Calculated properties

1. ScYN2 (P4/mmm): DFT (PBEsol) formation energy -1.90 eV per atom
2. GaAl3O6 (R3): vdW-DF formation energy -2.82 eV per atom
3. AlSb (No. 63): DFT (PBEsol) formation energy 0.02 eV per atom [measured: AlSb (zincblende, F-43m): formation enthalpy = -50.2 kJ/mol (300 K)]
4. In7P6As (No. 160): LAK (remark: doubtful: it includes the strain energy of another functional's geometry) formation energy -0.45 eV per atom
5. AuIn (Fm-3m): DFT (PBEsol) formation energy -0.16 eV per atom [measured: AuIn (phase not stated): formation enthalpy = -10.8 kcal/mol (298.15 K)]
6. SnGePb6 (No. 38): DFT (PBEsol) formation energy 0.10 eV per atom
7. AlCu2Ag (No. 216): SevenNet-0 (machine-learned potential) formation energy -0.06 eV per atom
8. Hg4SnSeTe4 (No. 160): DFT (LDA) formation energy -0.14 eV per atom
9. Ni10V2Dy (No. 71): DFT (PBE) formation energy -0.21 eV per atom
10. CsCl-type MgRh: DFT (PBEsol) formation energy -0.39 eV per atom
11. YSc2N3 (No. 164): LAK (remark: doubtful: it includes the strain energy of another functional's geometry) formation energy -1.99 eV per atom
12. Al2GaInO6 (No. 8): DFT (r2SCAN) (remark: doubtful: it includes the strain energy of another functional's geometry) formation energy -2.47 eV per atom
13. HfTeO2, sheet: DFT (PBE) formation energy -2.02 eV per atom
14. HgSbS2 (No. 166): DFT (PBE) formation energy -0.06 eV per atom
15. AlPS4, sheet: PET-OMat-S (machine-learned potential) formation energy -0.57 eV per atom
16. AlLa3 (No. 221): MACE-MPA-0 (machine-learned potential) formation energy -0.19 eV per atom